DFT results

- Y₂RhAl intermetallic (Fm3̄m): r2SCAN resistivity at 300 K of a square wire 8 nm wide in r2SCAN 39.6 μΩ cm
- Pb₆MoO₆(BO₃)₂ (Cmcm): r2SCAN+rVV10 volume 16 Å³ per atom